Computed values

trigonal Ni2Al3 [P-3m1, trigonal], oxygen atoms inserted at random interstitial positions, 12.0 per 100 lattice sites, begun near sites of Ni, with those atoms pushed between the sites instead; DFT (PBEsol) (remark: not fully relaxed); shortest distance from O to the nearest O 2.39 Å; shortest distance from O to the nearest Ni 1.97 Å; shortest distance from O to the nearest Al 1.70 Å; shortest distance from Ni to the nearest Ni 2.48 Å; shortest distance from Ni to the nearest Al 2.28 Å; shortest distance from Al to the nearest Al 2.58 Å